Q: What does r²SCAN give for the La₄MnOS₆(101̄0) surface (P6₃mc) (top layer a half layer of Mn, then S)?
A: The surface energy σ is 0.67 J m-2.

Q: What does PBE0 give for the silicon–silicon complex (Si_Al–Si_Al) in wurtzite aluminium nitride?
A: The (2+/0) level relative to the valence band maximum is 5.20 eV.